First-principles data

Compound	Theory	Remark	Result
AlB2-type YSi2(10-11) on a Ge2Sb2Te5(0001) substrate	r²SCAN+rVV10	-	shortest distance across 3.00 Å; interface dipole -0.09 eV
Mo3Si on Si(110), with segregated In	r²SCAN with HSE06 band edges	this method failed its lab check	electron barrier 0.50 eV; hole barrier 0.62 eV